Boltzmann equation in PET-MAD, on a structure that the potential relaxed and DFT didn't gives Al3 Cl1 Ge3 O12 Tl4 (P-43n) (temperature: 300) a κ_C/(κ_P + κ_C) at 300 K (phonon BTE, ML potential) of 44.04 %, a MLIP-BTE ratio of four-phonon to total scattering for heat-conducting modes at T = 300 K of 12.7 %, a mean free path above which phonons carry half of the heat at 300 K (Boltzmann transport, machine-learned potential) of 4.0 nm, a lattice thermal conductivity κ_a at 300 K (Boltzmann transport, ML potential) of 0.99 W m⁻¹ K⁻¹, a b-axis lattice thermal conductivity at 300 K (machine-learned interatomic potential, phonon BTE) of 0.99 W m⁻¹ K⁻¹ and a c-axis lattice thermal conductivity at 300 K from the Boltzmann transport equation with a machine-learned potential of 0.99 W m⁻¹ K⁻¹.
Boltzmann equation in PET-MAD, on a structure that the potential relaxed and DFT didn't gives weberite Naples yellow (Ima2) (temperature: 300) a κ_C/(κ_P + κ_C) at 300 K (phonon BTE, ML potential) of 36.98 %, a MLIP-BTE ratio of four-phonon to total scattering for heat-conducting modes at T = 300 K of 12.8 %, a mean free path above which phonons carry half of the heat at 300 K (Boltzmann transport, machine-learned potential) of 1.9 nm, a lattice thermal conductivity κ_a at 300 K (Boltzmann transport, ML potential) of 1.55 W m⁻¹ K⁻¹, a b-axis lattice thermal conductivity at 300 K (machine-learned interatomic potential, phonon BTE) of 1.49 W m⁻¹ K⁻¹ and a c-axis lattice thermal conductivity at 300 K from the Boltzmann transport equation with a machine-learned potential of 1.41 W m⁻¹ K⁻¹.
Boltzmann equation in PET-MAD, on a structure that the potential relaxed and DFT didn't gives ZnAl2O4 (Fd-3m) (temperature: 300) a κ_C/(κ_P + κ_C) at 300 K (phonon BTE, ML potential) of 3.44 %, a MLIP-BTE ratio of four-phonon to total scattering for heat-conducting modes at T = 300 K of 2.5 %, a mean free path above which phonons carry half of the heat at 300 K (Boltzmann transport, machine-learned potential) of 82.9 nm, a lattice thermal conductivity κ_a at 300 K (Boltzmann transport, ML potential) of 25.80 W m⁻¹ K⁻¹, a b-axis lattice thermal conductivity at 300 K (machine-learned interatomic potential, phonon BTE) of 25.80 W m⁻¹ K⁻¹ and a c-axis lattice thermal conductivity at 300 K from the Boltzmann transport equation with a machine-learned potential of 25.80 W m⁻¹ K⁻¹. Experiment gives it a thermal conductivity of 27.3 W/(m K) (ceramic, 97.0% dense, xenon flash).
Boltzmann equation in PET-MAD, on a structure that the potential relaxed and DFT didn't predicts that CaHfV2O8 (I-4) (temperature: 300) has a κ_C/(κ_P + κ_C) at 300 K (phonon BTE, ML potential) of 25.87 %, a MLIP-BTE ratio of four-phonon to total scattering for heat-conducting modes at T = 300 K of 1.6 %, a mean free path above which phonons carry half of the heat at 300 K (Boltzmann transport, machine-learned potential) of 32.5 nm, a lattice thermal conductivity κ_a at 300 K (Boltzmann transport, ML potential) of 3.19 W m⁻¹ K⁻¹, a b-axis lattice thermal conductivity at 300 K (machine-learned interatomic potential, phonon BTE) of 3.19 W m⁻¹ K⁻¹ and a c-axis lattice thermal conductivity at 300 K from the Boltzmann transport equation with a machine-learned potential of 2.74 W m⁻¹ K⁻¹.